Crystal & System & Theory & Remark & Result & expt. \\
\hline
Pca2₁ HfO$_{2}$ with Al on 6.25% and Ta on 6.25% of the cation sites & zero external stress, random alloy modelled by one Hf$_{28}$Al$_{2}$Ta$_{2}$O$_{64}$ SQS & DFT-LDA & not checked against measurements & cell parameter a 5.178 Å; cell parameter b 4.941 Å; c-axis lattice parameter 4.975 Å & - \\
Pb-substituted polar orthorhombic Hf$_{0.5}$Zr$_{0.5}$O$_{2}$ with Pb on 3.12% of cation sites and 1.56% of the O sites vacant to compensate it & zero external stress, random alloy modelled by one Zr$_{16}$Hf$_{15}$PbO$_{63}$ SQS & DFT-LDA & not checked against measurements & cell parameter a 5.212 Å; cell parameter b 4.994 Å; c-axis lattice parameter 5.032 Å & - \\
polar orthorhombic (Pca21) Hf0.25Zr0.75O2 with Ge on 6.25% of the cation sites & stress-free, one quasi-random Zr23Hf7Ge2O64 cell & r2SCAN meta-GGA & not checked against measurements & cell parameter a 5.311 Å; cell parameter b 5.041 Å; c-axis lattice parameter 5.074 Å & - \\
CsCl-type IrLu & - & r2SCAN meta-GGA & - & unit-cell edge length a 3.335 Å & a = 3.332 Å (CsCl type) \\
wurtzite GaN alloyed with Ca and Ta at 16.7% and 8.33% of the cation sites, respectively & zero external stress, random alloy modelled by one Ga$_{36}$Ca$_{8}$Ta$_{4}$N$_{48}$ SQS & HSE06 hybrid DFT & not checked against measurements & cell parameter a 3.309 Å; c-axis lattice parameter 5.289 Å & - \\
wurtzite AlN alloyed with Ca and Ge at 16.7% and 16.7% of the cation sites, respectively & zero external stress, random alloy modelled by one Al$_{32}$Ca$_{8}$Ge$_{8}$N$_{48}$ SQS & r2SCAN meta-GGA & not checked against measurements & cell parameter a 3.219 Å; c-axis lattice parameter 5.147 Å & - \\
B-doped wurtzite GaN with B on 8.33% of cation sites & zero external stress, random alloy modelled by one Ga$_{44}$B$_{4}$N$_{48}$ SQS & r²SCAN+rVV10 & not checked against measurements & cell parameter a 3.125 Å; c-axis lattice parameter 5.093 Å & - \\
wurtzite Al$_{0.75}$Sc$_{0.25}$N alloyed with Mg and Si at 2.08% and 2.08% of the cation sites, respectively & zero external stress, random alloy modelled by one Al$_{34}$Sc$_{12}$SiMgN$_{48}$ SQS & DFT-LDA & not checked against measurements & cell parameter a 3.201 Å; c-axis lattice parameter 4.953 Å & - \\
halite-type AlN with chromium replacing 4.17% of the host cations & zero external stress, random alloy modelled by one Al$_{46}$Cr$_{2}$N$_{48}$ SQS & DFT-LDA & not checked against measurements & cell parameter a 4.015 Å & - \\
Al$_{0.75}$Sc$_{0.25}$N with 12.5% cation-site In doping in the layered-hexagonal (h-BN-type) phase, layers held planar & zero external stress, random alloy modelled by one Al$_{30}$Sc$_{12}$In$_{6}$N$_{48}$ SQS & GGA-PBEsol & not checked against measurements & cell parameter a 3.453 Å; c-axis lattice parameter 4.347 Å & - \\
ZrO$_{2}$:(Al,F) in the polar Pca2₁ phase, 12.5% cation-site Al and 6.25% anion-site F & zero external stress, random alloy modelled by one Zr$_{28}$Al$_{4}$O$_{60}$F$_{4}$ SQS & DFT-LDA & not checked against measurements; the polar phase is strongly distorted; a more distorted form of the stress-free polar phase is lower & cell parameter a 5.229 Å; cell parameter b 4.967 Å; c-axis lattice parameter 5.019 Å & - \\
GaN with 33.3% cation-site In doping in the layered-hexagonal (h-BN-type) phase, layers held planar & Ga$_{32}$In$_{16}$N$_{48}$ SQS supercell, one configuration, coherent with wurtzite (0001) at 0% biaxial strain & r²SCAN+rVV10 & not checked against measurements & cell parameter a 3.295 Å; c-axis lattice parameter 5.268 Å & - \\